{"formula": "Ce-substituted Pca2₁ ZrO2, 6.25% of cation sites", "case": "clamped to the polar phase's (001) plane at -1% biaxial strain, in its own lowest orientation, one quasi-random Zr30Ce2O64 cell", "xc": "r2SCAN+rVV10", "effective coordination number of Ce": 6.7, "d_mean(Ce), bond length [Å]": 2.258, "effective coordination number of Zr": 6.8, "d_mean(Zr), bond length [Å]": 2.141, "effective coordination number of O": 3.4, "d_mean(O), bond length [Å]": 2.145}
{"formula": "polar orthorhombic (Pca21) Hf0.5Zr0.5O2 with Ce on 6.25% of the cation sites", "case": "(111) film at +3% biaxial strain, one quasi-random Hf15Zr15Ce2O64 cell", "xc": "r2SCAN+rVV10", "effective coordination number of Ce": 6.6, "d_mean(Ce), bond length [Å]": 2.277, "effective coordination number of Hf": 6.5, "d_mean(Hf), bond length [Å]": 2.145, "effective coordination number of Zr": 6.4, "d_mean(Zr), bond length [Å]": 2.153}
{"formula": "ZrO2, tetragonal, S.G. P42/nmc, 12.5% of cation sites occupied by Ce", "case": "clamped to the polar phase's (001) plane at +2% biaxial strain, in its own lowest orientation, one quasi-random Zr28Ce4O64 cell", "xc": "r2SCAN+rVV10", "remark": "the tetragonal cell is distorted, and is tetragonal only on average", "effective coordination number of Ce": 6.6, "d_mean(Ce), bond length [Å]": 2.266, "effective coordination number of Zr": 6.4, "d_mean(Zr), bond length [Å]": 2.140, "effective coordination number of O": 3.3, "d_mean(O), bond length [Å]": 2.154}
{"formula": "non-polar orthorhombic (Pbcn) HfO2 with Ce on 6.25% of the cation sites, with the dopants filling adjacent cation planes in turn, normal to the polar phase's c axis", "case": "stress-free, Hf30Ce2O64 cell", "xc": "r2SCAN+rVV10", "effective coordination number of Ce": 5.8, "d_mean(Ce), bond length [Å]": 2.230, "effective coordination number of Hf": 5.8, "d_mean(Hf), bond length [Å]": 2.083, "effective coordination number of O": 2.9, "d_mean(O), bond length [Å]": 2.089}